We ran BEEF-vdW on Ge8Ir6MoW (R3) (12 GPa) and found that its density of states within about 0.4 eV of the Fermi level is 0.503 states/eV per atom. When CaMn2P2 (I4/mmm) (biaxial ε_∥ = +1%, (001) plane) is calculated with DFT (LDA), the net moment is 0.33 μB/atom. When CsSe2Ti (C2/c) (biaxial ε_∥ = -2%, (100) plane) is calculated with WC, the computed band gap is 0.38 eV. When O6RbSbV2 (I-42m) is calculated with rSCAN, the density of states within about 0.2 eV of the Fermi level is 0.356 states/eV per atom, the spin polarisation near the Fermi level is 100 % and the largest spin moment on one atom is 1.098 μB.